{"formula": "Fe7MnN2", "sg": "I4/mmm", "xc": "MS0", "remark": "not the ground state", "density of states within about 0.2 eV of the Fermi level [states/eV per atom]": 0.523, "spin polarisation near the Fermi level [%]": -52.61, "largest spin moment on one atom [μB]": 3.218}
{"formula": "C4Ti2V3", "sg": "C2/m", "case": "at p = 8 GPa", "xc": "PBEsol", "density of states within about 0.2 eV of the Fermi level [states/eV per atom]": 0.402}